{"formula": "cotunnite-type BaH2", "case": "(100) surface, 6.6 Å film", "xc": "DFT (PBEsol)", "surface energy [J/m²]": 0.44}
{"formula": "WMoSe4", "sg": "P-6m2", "case": "neutral W-on-Se antisite (next to 3 W), 24-atom cell, from the pure elements", "xc": "PW91", "remark": "doubtful: it includes the strain energy of another functional's geometry", "defect formation energy [eV]": 5.59}
{"formula": "GaS", "sg": "#166", "case": "nanosheet, 1 layer", "xc": "SevenNet-l3i5+D3(BJ) (machine-learned potential)", "cleavage energy [J/m²]": 0.30}
{"formula": "WCu", "sg": "#67", "case": "(001) surface, 8.0 Å film", "xc": "DFT (PBEsol)", "remark": "doubtful", "density of states at the Fermi level [states/eV per atom]": 0.749}
{"formula": "GaAlSb2", "sg": "#160", "case": "(11-20) surface, 8.6 Å film", "xc": "DFT (PBE)", "remark": "doubtful: it includes the strain energy of another functional's geometry", "surface energy [J/m²]": 0.48}
{"formula": "TaNbCN", "sg": "#160", "case": "(11-20) surface, 9.4 Å film", "xc": "DFT (PBEsol)", "work function [eV]": 3.96}
{"formula": "Pt5PdSi3", "sg": "#5", "xc": "DFT (PBE)", "lowest optical phonon at the zone centre (negative if imaginary) [cm⁻¹]": 76.77}
{"formula": "NbSiAs", "sg": "#129", "case": "(100) surface, 6.9 Å film", "xc": "DFT (PBEsol)", "mean distance to the nearest neighbour [Å]": 2.558, "distance between the film's outermost nuclei [Å]": 5.198, "shortest distance between two atoms [Å]": 2.433}